Calculated properties

| Formula | Space group | System | Functional | Remark | Result | observed |
|---|---|---|---|---|---|---|
| Ca2Pd6Sn | P-3m1 | (0001) surface, 17.9 Å film | DFT (r2SCAN) | - | mean density of states in a window of roughly ±0.2 eV centred on EF 0.300 states/eV per atom | - |
| ZrGe (zirconium monogermanide) | Cmcm, #63 | (010) facet, 15.1 Å thin film | HSEsol+SOC | - | mean density of states in a window of roughly ±0.2 eV centred on EF 0.429 states/eV per atom | - |
| (010)-oriented Zr₃S surface | Cmcm, #63 | 15.0 Å thin film | r2SCAN+SOC | - | mean density of states in a window of roughly ±0.2 eV centred on EF 0.911 states/eV per atom | - |
| InSrP | - | (100) thin film, ca. 7 Å thick, in the ordered crystal's own setting, outermost Sr sites occupied by Ba | BEEF-vdW | doubtful | mean density of states in a window of roughly ±0.2 eV centred on EF 0.435 states/eV per atom | - |
| (001)-oriented V₃Ti₂C₄ surface | C2/m, #12 | 19.0 Å thin film | hybrid DFT (HSE06) | - | mean density of states in a window of roughly ±0.2 eV centred on EF 0.387 states/eV per atom | - |
| BiY₂Te | R3̄m, #166 | - | DFT (PBEsol) | - | mean density of states in a window of roughly ±0.2 eV centred on EF 0.423 states/eV per atom; mean Fermi speed 6.286 10⁵ m/s; Voigt–Reuss–Hill shear modulus 33.27 GPa; Young's modulus (Voigt–Reuss–Hill average) 84.96 GPa; stiffness matrix element C11 106.3 GPa; stiffness matrix element C12 33.44 GPa | - |
| RuCuAl3 | I4mm | (110) surface, 8.8 Å film | hybrid DFT (HSE06) | doubtful | mean density of states in a window of roughly ±0.2 eV centred on EF 0.221 states/eV per atom | - |
| Zr6CO2 | - | (10-10) film, about 15 Å thick (on the ordered crystal's own axes), with Se for the outermost O | vdW-DF3-opt2 | - | mean density of states in a window of roughly ±0.2 eV centred on EF 0.868 states/eV per atom | - |
| (010)-oriented Cu₂BaP₄ surface | Fddd, #70 | 7.5 Å thin film | DFT (r2SCAN) | - | mean density of states in a window of roughly ±0.2 eV centred on EF 0.182 states/eV per atom | - |
| InZnCa | P6̄2m, #189 | - | DFT (r2SCAN) | - | mean density of states in a window of roughly ±0.2 eV centred on EF 0.532 states/eV per atom | - |
| GaInCa₃ | - | (001) thin film, film thickness ca. 8 Å, Miller indices {110} in the underlying tetragonal lattice, Ba substitution at the outermost Ca positions | MS-B86bl | - | mean density of states in a window of roughly ±0.2 eV centred on EF 0.754 states/eV per atom | - |
| (010)-oriented Pt₂ScSi surface | Cmcm, #63 | 14.6 Å thin film | DFT (PBEsol) | - | mean density of states in a window of roughly ±0.2 eV centred on EF 0.283 states/eV per atom | - |
| (100)-oriented Cu₂PuSi₂ surface | I4/mmm, #139 | 5.9 Å thin film | hybrid DFT (HSE06) | not the ground state | mean density of states in a window of roughly ±0.2 eV centred on EF 0.268 states/eV per atom; spin polarization near EF -0.52 %; largest on-site spin moment 5.047 Bohr magnetons | - |
| (100)-oriented ordered Hf₀.₅Ti₀.₅N surface | C2/m, #12 | 13.9 Å thin film | optB86b-vdW | - | mean density of states in a window of roughly ±0.2 eV centred on EF 0.453 states/eV per atom | - |
| MgScNiCu | F-43m | (110) surface, 8.8 Å film | r2SCAN+rVV10 | - | mean density of states in a window of roughly ±0.2 eV centred on EF 0.643 states/eV per atom | - |
| Ni₃Co | P6̄m2, #187 | - | HSEsol | doubtful: the cells may be in different spin or electronic states, so their differences needn't come from the stated change | mean density of states in a window of roughly ±0.2 eV centred on EF 0.483 states/eV per atom; spin polarization near EF -59.06 %; largest on-site spin moment 2.119 Bohr magnetons | Ni3Co (Fm-3m): ordered moment 1.9 μB (for Co, neutron diffraction) |
| (001)-oriented TcRb₂Br₂I₄ surface | C2/m, #12 | 18.9 Å thin film | hybrid DFT (HSE06) | - | mean density of states in a window of roughly ±0.2 eV centred on EF 0.513 states/eV per atom | - |
| HfSeTe | Cm, #8 | - | DFT (r2SCAN) | - | mean density of states in a window of roughly ±0.2 eV centred on EF 0.100 states/eV per atom | - |
| Au2Ag | I4/mmm | (001) surface, 12.3 Å film | PBEsol+D3 | doubtful: the k-mesh, or the interpolation on it, may be too coarse | mean density of states in a window of roughly ±0.2 eV centred on EF 0.300 states/eV per atom | - |
| PdPtBa₂ | - | (100) thin film, ca. 11 Å thick, in the ordered crystal's own setting, outermost Pd sites occupied by Au | MS0 | - | mean density of states in a window of roughly ±0.2 eV centred on EF 0.410 states/eV per atom | - |
| (110)-oriented PdNbTi₂ surface | P4/mmm, #123 | 11.2 Å thin film | DFT (PBEsol) | - | mean density of states in a window of roughly ±0.2 eV centred on EF 1.279 states/eV per atom | - |
| (101̄0)-oriented Sn₆InCu₃Au₂ surface | P3̄m1, #164 | 3.7 Å thin film | DFT (PBEsol) | doubtful | mean density of states in a window of roughly ±0.2 eV centred on EF 0.426 states/eV per atom | - |
| MnMoV₂ | - | (110) thin film, slab thickness of about 8 Å | optB86b-vdW | - | mean density of states in a window of roughly ±0.2 eV centred on EF 1.095 states/eV per atom | - |
| CuAu₂Ta | P4/mmm, #123 | - | r2SCAN+SOC | - | mean density of states in a window of roughly ±0.2 eV centred on EF 0.507 states/eV per atom; mean Fermi speed 6.546 10⁵ m/s | - |